Crystal  Space group  System  Functional  Calculated band gap [eV]
Ti₂MoGe₂Si₄  C222  (001) facet, 6.5-Å-thick slab  DFT-HSE06  0.00